Measurements on Au2Mn (body-centred tetragonal, I4/mmm) find a density of 15.33 g/cm³ (powder, Debye-Scherrer X-ray diffraction). We ran r²SCAN on Au2Mn (space group Immm) and found that its density is 14.85 g/cm³, its mean distance to the nearest neighbour is 2.777 Å, its lattice constant a is 3.388 Å, its lattice constant b is 3.392 Å, its lattice constant c is 8.738 Å and its mean distance from the Au site to its 12 nearest neighbours is 2.925 Å. In experiments on NiAl (B2, Pm-3m), the density is 5.9 g/cm³. When NiAl (space group P213) is calculated with r²SCAN, the density is 5.931 g/cm³, the mean distance to the nearest neighbour is 2.389 Å, the lattice constant a is 4.578 Å and the mean distance from the Al site to its 13 nearest neighbours is 2.627 Å. When AgHf4Zn (space group P4/mmm) is calculated with r²SCAN, the density is 12.29 g/cm³, the mean distance to the nearest neighbour is 2.945 Å, the lattice constant a is 3.220 Å, the lattice constant c is 11.56 Å and the mean distance from the Hf site to its 12 nearest neighbours is 3.076 Å. Experimentally, GaCuO2 (R-3m) has a density of 6.034 g/cm³ (X-ray). We ran r²SCAN on 2H-GaCuO2 (space group P63/mmc) and found that its density is 6.254 g/cm³, its mean distance to the nearest neighbour is 1.890 Å, its lattice constant a is 2.973 Å, its lattice constant c is 11.46 Å and its mean distance from Ga to its 6 nearest neighbours is 1.992 Å. When AsSTe (space group C2/m) is calculated with GGA-PBEsol, the density is 4.700 g/cm³, the mean distance to the nearest neighbour is 2.411 Å, the lattice constant b is 3.909 Å, the lattice constant c is 5.920 Å, the β of the conventional cell is 110.9 ° and the mean distance from the As site to its 6 nearest neighbours is 2.792 Å. When CoNiTa4 (space group I422) is calculated with GGA-PBEsol, the density is 15.39 g/cm³, the mean distance to the nearest neighbour is 2.543 Å, the lattice constant a is 6.110 Å, the lattice constant c is 4.865 Å and the mean distance from the Ni site to its 10 nearest neighbours is 2.565 Å. We ran r²SCAN on Ga4NPSb2 (space group Amm2) and found that its density is 5.443 g/cm³, its mean distance to the nearest neighbour is 2.259 Å, its lattice constant a is 3.954 Å, its lattice constant b is 7.697 Å, its lattice constant c is 11.38 Å and its mean distance from the Ga site to its first shell of neighbours is 2.283 Å. We ran r²SCAN on MoRu5 (space group P-62m) and found that its density is 12.04 g/cm³, its mean distance to the nearest neighbour is 2.657 Å, its lattice constant a is 4.725 Å, its lattice constant c is 4.288 Å and its mean distance from the Mo site to its 12 nearest neighbours is 2.702 Å.